1. Hf5NbN6 (space group R32): DFT-HSE06 electronic DOS in a window of about ±0.4 eV centered on the Fermi energy 0.223 states/eV per atom, shear modulus (VRH average) 178.6 GPa, E_VRH 444.3 GPa, c11 574.5 GPa, c12 155.8 GPa, c13 135.4 GPa
2. orthorhombic Al8 C1 N4 S2 Si1 (space group Amm2, orthorhombic): DFT-HSE06 electronic DOS in a window of about ±0.4 eV centered on the Fermi energy 0.062 states/eV per atom
3. monoclinic Cu1 Ni8 Sb1 Sn2 (space group Cm, monoclinic), neutral Sb on the Cu site, simulation box of 48 atoms: SOGGA11 electronic DOS in a window of about ±0.4 eV centered on the Fermi energy 0.764 states/eV per atom
4. rhombohedral Fe3 Mg2 P1 (space group R-3m, rhombohedral), In replacing Mg, 25% In substitution: DFT-HSE06 (remark: not the ground state) electronic DOS in a window of about ±0.4 eV centered on the Fermi energy 0.376 states/eV per atom, spin polarization P close to the Fermi level -34.55 %, M_tot per cell 14.14 μB, largest single-site spin moment (m_max) 2.650 μB
5. orthorhombic Au5 Ba2 Pt5 (space group Pmmm, orthorhombic): DFT-HSE06 electronic DOS in a window of about ±0.4 eV centered on the Fermi energy 0.314 states/eV per atom
6. hexagonal B2 Ga1 In1 Nb4 (space group P-6m2, hexagonal), Hg replacing Ga, 1 out of 4: DFT-HSE06 electronic DOS in a window of about ±0.4 eV centered on the Fermi energy 0.246 states/eV per atom
7. orthorhombic Ir1 P1 Zr1 (space group Pnma, orthorhombic), Te replacing P, 1 out of 8: DFT-PBEsol electronic DOS in a window of about ±0.4 eV centered on the Fermi energy 0.336 states/eV per atom
8. D019 WIr3 (space group P63/mmc, hexagonal), Pd replacing Ir, 1 out of 18: DFT (LDA) electronic DOS in a window of about ±0.4 eV centered on the Fermi energy 0.606 states/eV per atom
9. monoclinic Ca2 Hf1 Sb4 Zr1 (space group P2/m, monoclinic): revTPSS electronic DOS in a window of about ±0.4 eV centered on the Fermi energy 0.266 states/eV per atom
10. trigonal ordered Bi2Se0.5S0.5 (space group P-3m1, trigonal): optB88-vdW electronic DOS in a window of about ±0.4 eV centered on the Fermi energy 0.497 states/eV per atom
11. D019 WCo3 (space group P63/mmc): HSE12s (remark: doubtful: the cell isn't fully relaxed) electronic DOS in a window of about ±0.4 eV centered on the Fermi energy 0.409 states/eV per atom, spin polarization P close to the Fermi level -13.67 %, largest single-site spin moment (m_max) 2.392 μB
12. Sr2Pt4GaAl3 (space group C222), La substituting for Sr, 1 in 6: vdW-DF-C09 electronic DOS in a window of about ±0.4 eV centered on the Fermi energy 0.520 states/eV per atom